Calculated properties

With r²SCAN, we obtain for TaNb3Te8 [P-6m2] a principal plasma energy ratio ħω_p,mid/ħω_p,max of 1, a fraction of incident solar radiation absorbed by a flat surface of 63 %, a visible light transmittance of a film 10 nm thick of 32 %, a plasmonic quality factor −ε$_1$/ε$_2$ at 633 nm of 0.00, a power reflection coefficient at 633 nm of 38 % and a variation of reflectance R with polarisation at 633 nm of 3 points.

Calculations on Y4SnTe3 [Cmmm] with r²SCAN yield a principal plasma energy ratio ħω_p,mid/ħω_p,max of 0.99, a fraction of incident solar radiation absorbed by a flat surface of 59 %, a visible light transmittance of a film 10 nm thick of 46 %, a plasmonic quality factor −ε$_1$/ε$_2$ at 300 nm of 0.00, a power reflection coefficient at 300 nm of 32 % and a variation of reflectance R with polarisation at 300 nm of 2 points.

With r²SCAN, we obtain for Sc$_4$PtGa$_3$ [Im$\bar{3}$m] a principal plasma energy ratio ħω_p,mid/ħω_p,max of 1, a fraction of incident solar radiation absorbed by a flat surface of 44 %, a visible light transmittance of a film 10 nm thick of 28 %, a plasmonic quality factor −ε$_1$/ε$_2$ at 633 nm of 0.00, a power reflection coefficient at 633 nm of 50 % and a variation of reflectance R with polarisation at 633 nm of 0 points.

With r²SCAN, we obtain for Sc$_4$InN$_3$ [P6$_3$/mmc] a principal plasma energy ratio ħω_p,mid/ħω_p,max of 1, a fraction of incident solar radiation absorbed by a flat surface of 53 %, a visible light transmittance of a film 10 nm thick of 50 %, a plasmonic quality factor −ε$_1$/ε$_2$ at 633 nm of 0.00, a power reflection coefficient at 633 nm of 39 % and a variation of reflectance R with polarisation at 633 nm of 20 points.

Calculations on Y$_5$Ge$_6$ [Cmmm] with r²SCAN yield a principal plasma energy ratio ħω_p,mid/ħω_p,max of 0.53, a fraction of incident solar radiation absorbed by a flat surface of 48 %, a visible light transmittance of a film 10 nm thick of 28.9 %, a plasmonic quality factor −ε$_1$/ε$_2$ at 555 nm of 0.00, a power reflection coefficient at 555 nm of 45 % and a variation of reflectance R with polarisation at 555 nm of 5 points.

Calculations on Na$_2$Sr$_2$Cd$_{15}$ [R$\bar{3}$m] with r²SCAN yield a principal plasma energy ratio ħω_p,mid/ħω_p,max of 0.83, a fraction of incident solar radiation absorbed by a flat surface of 24 %, a visible light transmittance of a film 200 nm thick of 0.00 %, a plasmonic quality factor −ε$_1$/ε$_2$ at 555 nm of 1.26, a power reflection coefficient at 555 nm of 76 % and a variation of reflectance R with polarisation at 555 nm of 9 points.

Calculations on TiTaN [P4/nmm] with r²SCAN yield a principal plasma energy ratio ħω_p,mid/ħω_p,max of 1, a fraction of incident solar radiation absorbed by a flat surface of 39 %, a visible light transmittance of a film 200 nm thick of 0.00 %, a plasmonic quality factor −ε$_1$/ε$_2$ at 555 nm of 0.40, a power reflection coefficient at 555 nm of 57 % and a variation of reflectance R with polarisation at 555 nm of 5 points.

Calculations on SrPdGa$_3$ [Cmcm] with r²SCAN yield a principal plasma energy ratio ħω_p,mid/ħω_p,max of 0.91, a fraction of incident solar radiation absorbed by a flat surface of 38 %, a visible light transmittance of a film 10 nm thick of 27 %, a plasmonic quality factor −ε$_1$/ε$_2$ at 300 nm of 0.19, a power reflection coefficient at 300 nm of 48 % and a variation of reflectance R with polarisation at 300 nm of 11 points.